| crystal | method | energy barrier for the surface reaction from the adsorbed initial state [eV] |
|---|---|---|
| CH2N* → CH2* + N* on Ru(10-15) | RPBE//rev-vdW-DF2 | 0.86 |